r²SCAN ΔSCF on r²SCAN+rVV10 geometries run on adsorbate-free Pd (111) facet, surface Pd atom (bonded to 9 Pd, and to N of the adsorbate; 0.2 Å above the adsorbate-free surface's top heavy atom) beside intact adsorbed SiMe3(NMe2), areal coverage of 0.95 per square nanometer (remark: its lab check passed, but had no case like this) finished: binding energy of the Pd 3d5/2 photoemission line (zero at the Fermi level, calibrated using one measured line) = 335.10 eV, Pd 3d5/2 BE shift from the substrate signal = 0.01 eV, initial-state Pd 3d5/2 chemical shift referenced to the substrate signal = 0.03 eV, relaxation contribution to the Pd 3d5/2 chemical shift with respect to the substrate peak = -0.02 eV